Calculated properties

compound, case, theory, remark, C_Q (e²qQ/h) of ⁶⁷Zn [MHz]
"a-InGaZnO₄ (low density, 4.75 g/cc)", "Zn atom (bonded to 4 O; 3.39 Å from the defect) at an O vacancy holding one H (charge -1; as H on metal; the missing O was bonded to 2 In, 1 Ga and 1 Zn; nearest metals Ga at 1.7 Å, Zn at 2.6 Å, In at 2.6 Å, In at 3.0 Å and Zn at 3.4 Å)", LAK on r²SCAN geometries, "such values missed their lab check; a learned potential made the glass; it may ionize in a larger cell; metals trap two of the electrons, and in HSE06 such forms are almost never as stable as charge +1; includes a lasting rearrangement of the glass", -30.5